DFT results

r²SCAN+rVV10 predicts that a (010)-oriented surface of C₂H₂AgClN₂S₂ (#19) (H termination above S, N and C) has a surface energy of 0.33 J/m².

r²SCAN+U gives a (10-1)-oriented surface of AgVP₂O₇ (#14) (O (out of PO) termination above O, P (out of PO), O, O, P, 3 O, AgV, AgV, 3 O, P, O, O and PO) a surface energy of 0.88 J/m².

r²SCAN with HSE06 band edges gives Cr replacing Lu (Cr(Lu)) in scheelite-type lutetium orthovanadate (#88) a transition level above valence band (+3/+2) of 0.69 eV, a transition level below conduction band (+3/+2) of 3.49 eV, a transition level above valence band (+2/+1) of 0.83 eV, a transition level below conduction band (+2/+1) of 3.35 eV, a transition level above valence band (+1/0) of 0.97 eV and a transition level below conduction band (+1/0) of 3.21 eV.

r²SCAN+rVV10 gives a neutral Mo-site vacancy (V(Mo)) in ordered W₀.₇₅Mo₀.₂₅Se₂ (#187) (at the Mo-rich extreme) a unrelaxed formation energy of 6.12 eV.

DFT (r2SCAN) gives the (11-20) surface of Pd3Te2 (R32) (ending in half a plane of Pd over 2 Te and, on the other side, ending in half a plane of Pd over 2 Pd) a mean surface energy of 0.82 J/m² and a mean tensile surface stress averaged over directions of 0.3 N/m.

DFT (r2SCAN) gives Gaᵢ diffusion in monoclinic zirconia (charge state +3) a migration barrier (within the (1 0 0) plane) of 2.31 eV and a upper bound on the migration barrier (in all three dimensions) of 2.43 eV.

r²SCAN with HSE06 band edges gives an O-site vacancy (V(O)) in SrBe₃O₄ (#190) (Wyckoff 2d, x = 2/3, y = 1/3, z = 0.25) (remark: further charges may be stable) a zero phonon line (hole capture at charge +1) of 3.33 eV, a relaxation energy (hole capture at charge +1) of 1.44 eV, a mean phonon energy (hole capture at charge +1) of 82 meV, a lower bound on the Huang Rhys factor (hole capture at charge +1) of 17.5, a classical barrier to nonradiative capture (hole capture at charge +1) of 0.62 eV and an emission peak if radiative (hole capture at charge +1) of 1.88 eV.

DFT (r2SCAN) gives the (10-10) surface of Sc6FeGa2 (P-62m) (ending in Sc over Ga) an outer atoms move out from slab middle (Sc) of -0.16 Å.

DFT (r2SCAN) predicts that a (11-20)-oriented surface of hexagonal YGaO₃ (#185) (O termination above Ga₃O₅) has a surface energy of 0.90 J/m².

r²SCAN with HSE06 band edges predicts that Ga on the Mg site (Ga(Mg)) in MgGaF₅ (#20) (defect formation energy minimized over growth conditions) (remark: further charges may be stable) has a formation energy with Fermi level at valence band top (charge +1) of -5.03 eV, a formation energy with Fermi level at valence band top (charge 0) of 2.01 eV and a formation energy with Fermi level at valence band top (charge -1) of 8.85 eV.

r²SCAN+rVV10 with HSE06 band edges gives C replacing O (C(O)) in PtO₂N₂ (#166) (chemical potential limit: equilibrium with host decomposition phases) (remark: further charges may be stable) a formation energy with Fermi level at valence band top (charge 0) of 4.80 eV, a formation energy with Fermi level at valence band top (charge -1) of 7.13 eV and a formation energy with Fermi level at valence band top (charge -2) of 11.00 eV.

r²SCAN+rVV10 with HSE06 band edges predicts that Ga on the Cu site (Ga(Cu)) in La₂CuGaSe₅ (#36) (remark: further charges may be stable) has a transition level above valence band (+2/+1) of 0.96 eV, a transition level below conduction band (+2/+1) of 0.44 eV, a transition level above valence band (+1/0) of 1.18 eV and a transition level below conduction band (+1/0) of 0.22 eV.

DFT (r2SCAN) predicts that the (001) surface of CsCN3O6 (P21/c) (ending in O (out of NO) over N (out of NO), O, NO, O, CsC, O, N, 2 O, N, O, CsC, O, NO, O, NO, NO and O, from the bulk band edges) has an ionization potential of 7.03 eV.

r²SCAN with HSE06 band edges gives O on As's site in Al5As3S3 (Pmm2) (site 1c at 0.5 0 0.26, in the growth that favours it most) (remark: further charges may be stable) a formation energy with Fermi level in mid gap of 2.27 eV.

r²SCAN with HSE06 band edges gives N replacing Se (N(Se)) in LaSeF (lanthanum fluoride selenide) (#194) (defect formation energy minimized over growth conditions) a formation energy with Fermi level in mid gap of 2.80 eV.

r²SCAN+rVV10 predicts that K3Dy2YTe6 (C2/m) (remark: 4f levels left out) has an energy above hull of 0.0 meV/atom, a density of 5.16 g/cm³ and a formation energy with spin-orbit coupling of -1.646 eV/atom.